Computed values

crystal	space group	theory	PBEsol-calculated K_Reuss at 300 K [GPa]	measured
NaCl-type indium monotelluride	-	PBEsol, Reuss's bound at 300 K	44	bulk modulus = 69.7 GPa (6-coordinate)
ThGe	Fm-3m	PBEsol, Reuss's bound at 300 K	92	-
Heusler Fe2VAl	-	PBEsol, Reuss's bound at 300 K	231	-
LuNi2Al	Fm-3m	PBEsol, Reuss's bound at 300 K	127	-
L12 HfAl3	Pm-3m	PBEsol, Reuss's bound at 300 K	105	-